Simulation summary

Formula	Symmetry	Theory	Total magnetic moment per atom [μB per atom]
Mn6ZnGaC2	P4/mmm, No. 123	WC	0.9